With HSE06, we obtain for t-ZrO2 (P42/nmc) doped with N and Cl at 3.12% and 3.12% of the anion positions, respectively (Zr32O60N2Cl2 supercell, cell shape and volume relaxed to zero stress) (remark: not checked against measurements; the tetragonal cell is distorted, and is tetragonal only on average) a calculated Eg (counting any defect levels) of 5.09 eV.

Calculations on wurtzite ZnS with Mg on 4.17% of the cation sites (stress-free, one quasi-random Zn46Mg2S48 cell) with HSE06 on r2SCAN+rVV10 geometries (remark: this method missed its lab check) yield a calculated Eg (counting any defect levels) of 3.53 eV.

Calculations on layered hexagonal (held flat) GaN with Li on 8.33% of the cation sites and Si on 16.7% of the cation sites (stress-free, one quasi-random Ga36Si8Li4N48 cell) with HSE06 on r2SCAN+rVV10 geometries (remark: this method missed its lab check) yield a calculated Eg (counting any defect levels) of 2.26 eV.

With HSE06 on r2SCAN+rVV10 geometries, we obtain for polar orthorhombic (Pca21) HfO2 with Sn on 6.25% of the cation sites ((111) film at -2% biaxial strain, one quasi-random Hf30Sn2O64 cell, uniform polarization reversal through the tetragonal structure) a calculated Eg (at the transition state) of 5.72 eV.

Calculations on NaCl-type MgO with 1 Cd substituted for Mg per 16 formula units (stress-free, space group Im-3m) with DD-PBE0 on r2SCAN+rVV10 geometries (remark: not checked against measurements) yield a calculated Eg of 7.03 eV.

With HSE06 on r2SCAN+rVV10 geometries, we obtain for 6-layer MoS2 with AbA CaC AbA CaC AbA BcB stacking (stacking sequence read from the bottom up, capital letters denote anions) (remark: not checked against measurements) a calculated Eg of 1.49 eV.

Calculations on cation-anion co-doped m-HfO2 (P21/c), Y on 3.12% of cation sites, H on 1.56% of anion sites (unstressed, disorder represented by a single Hf31YO63H quasirandom cell) with HSE06 (remark: not checked against measurements) yield a calculated Eg (counting any defect levels) of 5.77 eV.

With r2SCAN+rVV10, we obtain for ZrSSe (Se/Zr/S, bottom to top) atop monolayer ZrSe2, AbC BaC stacking (stacking sequence read from the bottom up, capital letters denote anions, lattice-matched by strain) (remark: not checked against measurements) a calculated Eg of 0.73 eV.

Calculations on a bilayer of WSiGeN4 (N-Si-N-W-N-Ge-N from the bottom) on WSiGeN4 (N-Ge-N-W-N-Si-N from the bottom) in AbBcBbA BaAcAaB stacking (sites lettered from the bottom, anions in capitals) with LDA (remark: not checked against measurements) yield a calculated Eg of 1.60 eV.

With HSE06 on r2SCAN+rVV10 geometries, we obtain for polar orthorhombic (Pca21) ZrO2 ((011) film at -2% biaxial strain, lowest unconstrained path found for polarization reversal in 32 formula units) a calculated Eg (at the transition state) of 5.62 eV.

Calculations on layered hexagonal ZnO, held flat, with In substituted on 8.33% of cation sites and 4.17% of cation sites left vacant for charge compensation (unstressed, disorder represented by a single Zn42In4O48 quasirandom cell) with HSE06 on r2SCAN+rVV10 geometries (remark: this method missed its lab check) yield a calculated Eg (counting any defect levels) of 2.53 eV.

With HSE06 on r2SCAN+rVV10 geometries, we obtain for wurtzite GaN co-doped with Ca (16.7% of cation sites) and Si (16.7% of cation sites) ((0001) film, 0% biaxial strain, Ga32Ca8Si8N48 SQS cell, homogeneous polarization switching via the h-BN-like structure) a calculated Eg (at the transition state) of 2.42 eV.